We ran r²SCAN+rVV10 on TlAuSe (Cmcm) and found that its static dielectric constant is 22.3. When lithium peroxide (P-1) is calculated with DFT-r2SCAN, the static dielectric constant is 9.6. We ran r²SCAN+D4 on Bi3CdO5I (P21) and found that its static dielectric constant is 19.9. When Li6MgBr6Cl2 (Cm) is calculated with DFT-r2SCAN, the static dielectric constant is 4.7. When Lu3Al2F15 (P2/c) is calculated with DFT-r2SCAN, the static dielectric constant is 5.5. We ran DFT-PBEsol on CuScOS (P4/nmm) and found that its static dielectric constant is 42.3. We ran r²SCAN+rVV10 on Ba2CaCl6 (P-62m) and found that its static dielectric constant is 9.9. When Li3Lu(BO3)2 (P-3) is calculated with DFT-r2SCAN, the static dielectric constant is 11.8. We ran r²SCAN+rVV10 on spinel magnesium scandium selenide and found that its static dielectric constant is 14.4. When RbBiCl2F2 (P21/m) is calculated with r²SCAN+rVV10, the static dielectric constant is 9.1. When RbVMoO6 (P1) is calculated with DFT-HSE06, the static dielectric constant is 22.9. We ran r²SCAN+rVV10 on AgScSe2 (P-3m1) and found that its static dielectric constant is 22.2.